{"formula": "Si₂H₆* dissociation to SiH₃SiH₂* and H* on N(CH₃)₂-precovered (3.7 nm⁻²), Si-terminated C54-TiSi₂(111)", "case": "1.36 nm² cell", "xc": "r2SCAN+rVV10//rev-vdW-DF2", "remark": "not checked against measurements; an adsorbed state may be short-lived; it may split as it lands", "energy of reaction with all species adsorbed separately [eV]": -0.41}
{"formula": "reaction Al(CH3)* → Al* + CH3* on Al-terminated γ-TiAl(110)", "xc": "rev-vdW-DF2", "remark": "this method puts whole depositions too far uphill", "energy of reaction with all species adsorbed separately [eV]": 1.11}
{"formula": "methylated amorphous SiO₂ as a model for SiOCH, with 2.8 Si–CH₃ nm⁻² and 1.4 OH nm⁻²", "case": "reaction O-H* + Mo(C6H6)2 → O-Mo(C6H6)(C6H6·H)*, 1.45 nm² cell", "xc": "HSE06-D3(BJ)//r2SCAN+rVV10", "remark": "not checked against measurements; a structure isn't fully relaxed; one patch of a glass that a learned potential made; the slab may have a lower form", "ΔE, separated reactants → adsorbed products [eV]": -0.40}
{"formula": "silicon (100) surface, 2×1 dimer reconstruction, with one hydrogen atom on each dimer atom", "case": "reaction Si-H* + Mo(NMe2)4 → Si-NMe2* + MoH(NMe2)3 (Mo(NMe2)4 = tetrakis(dimethylamido)molybdenum), 1.18 nm² cell", "xc": "r2SCAN+rVV10", "remark": "not checked against measurements", "reaction energy between isolated reactants and isolated products [eV]": 0.37}
{"formula": "otherwise H-terminated Si(001)-(2×1)", "case": "reaction SiH2Cl* + H* → SiH2* + HCl(g) (elimination from an adsorbed fragment; the group's Cl leaves with the other site's H) at the two atoms of one dimer (Ge-SiH2Cl and Ge-H), 2.36 nm² cell", "xc": "HSE06-D3(BJ)//r2SCAN+rVV10", "remark": "not checked against measurements", "ΔE_rxn (separated products, best site found) [eV]": 2.03}
{"formula": "bare amorphous Al2O3", "case": "reaction Hf(MeCp)2Me(OMe) → Hf(MeCp)2(OMe)* + Me* (Hf(MeCp)2Me(OMe) = methoxo(methyl)bis(methylcyclopentadienyl)hafnium), 1.11 nm² cell", "xc": "ωB97M-V//r2SCAN+rVV10", "remark": "not checked against measurements; one patch of a glass that a learned potential made", "ΔE, separated reactants → adsorbed products [eV]": -3.08}
{"formula": "bare monoclinic HfO2(-111)", "case": "reaction Hf(NMe2)3* → Hf(NMe2)2* + NMe2* (further dissociation; following Hf(NMe2)4 → Hf(NMe2)3* + NMe2*; the grafted Hf is bonded to three O of the surface), 1.31 nm² cell", "xc": "rev-vdW-DF2//r2SCAN+rVV10", "remark": "not checked against measurements", "ΔE_rxn [eV]": 1.28}
{"formula": "CHCHCHC* + O* → CCHCHC* + OH* on Rh(111)", "xc": "optB88-vdW//rev-vdW-DF2", "remark": "not checked against measurements", "energy of reaction with all species adsorbed separately [eV]": 0.05}